[PBE+U] rhombohedral LiCoOSe [R3m], at 4.5 GPa (remark: doubtful): hole mass (harmonic mean over directions) = 3.098 m_e
[HSE06@PBE] orthorhombic Cs2SiP2 [Ibam], -1% uniaxial strain along [010]: calculated band gap = 2.1 eV
[DFT (PBE)] orthorhombic Hf2ZrGeO8 [Pmm2]: density = 8.037 g/cm³, mean distance to the nearest neighbour = 2.014 Å, lattice constant a = 3.532 Å, lattice constant b = 3.548 Å, lattice constant c = 10.70 Å, mean distance from the Ge site to its 4 nearest neighbours = 1.977 Å
[DFT (r2SCAN)] rhombohedral ordered InP0.2As0.8 [R3m] (remark: doubtful: the gap is so narrow that the bands may be inverted): mean electron effective mass = 0.02 m_e